formula  space group  system  method  remark  result  measured
zinc-blende InP  F-43m  Si on In's site next to a vacancy of In  DFT-HSE06  Si_In–v_In can rearrange into a lower defect; v_In(0) can rearrange into a lower defect; the host may rearrange around v_In(0); v_In can rearrange into a lower defect  Eb for neutral pair from neutral constituents (isolated defects minus complex) 1.26 eV  -
Hf₃CBi₂  Immm  -  r²SCAN+rVV10  -  bulk interlayer spacing 9.30 angstrom; nearest atom-pair distance across the interlayer gap 4.03 angstrom  -
IrYCa₂O₆  P2₁/c  (10-1) surface, O termination above O, O and Ca  DFT-r2SCAN  -  change in distance of the outermost O atoms from the slab midplane on relaxation -0.28 angstrom  -
LuNi4Au  F-43m  (111) surface, ending in 3 Ni over Lu  DFT-r2SCAN  -  electron work function 4.81 eV  -
6H-SiC  P63mc  (11-20) surface, ending in SiC over SiC  DFT-r2SCAN  -  surface energy σ 3.09 J m⁻²  SiC (hexagonal, P63mc): mean surface energy = 3 J/m²
Sr4RhO6  R-3c  (10-11) surface, ending in O over 2 Sr and, on the other side, ending in Sr over 2 O  DFT-r2SCAN  -  γ_avg 1.16 J m⁻²; mean tensile surface stress averaged over in-plane directions 0.4 N/m  -
rock-salt TiC  Fm-3m  dilute Pd solute  DFT-r2SCAN  it replaces Ti; with a chemical potential of -1.96 eV for the replaced atom  solution energy referenced to the solute's elemental chemical potential 3.19 eV  -
Ru₃Sr₂O₈  C2/m  (100) surface, Sr termination above 4 O, from the bulk band edges  DFT-HSE06  The ionisation energy lies outside the usual range, so it may be wrong  E_vac − E_CBM 0.89 eV  -